Simulation summary

* the gas-phase dissociative electron attachment e⁻ + RuHCl3 → RuCl3⁻ + H: ωB97M-V//ωB97X-D3(BJ) (remark: not checked against measurements; a ground state's spin is unsure) thermochemical threshold energy at 0 K -1.54 eV
* asymmetric 52.2° grain boundary (3 -4 0)/(2 -11 10) (Σ75) in bcc Mo: PBEsol + Landauer transport (remark: the same calculation in r2SCAN missed its lab check) specific resistance 0.906 fΩ m², mean electron reflection probability (incident from the (3 -4 0) grain) 52.8 %, mean electron reflection probability (incident from the (2 -11 10) grain) 52.1 %, Landauer conductance per area 0.5787 ×10¹⁵ S/m²
* the reaction CH2CH* → CH2C* + H* on Si-terminated tetragonal MoSi2(112): RPBE//rev-vdW-DF2 (remark: the surface itself rearranges) activation barrier from the adsorbed reactant 1.30 eV
* cleavage of CHNH2* into NH2* and CH* on δ-Ni2Si(100) terminated by Ni (axis convention b < a < c): rev-vdW-DF2 (remark: this method missed its lab check) activation barrier from the adsorbed reactant 1.40 eV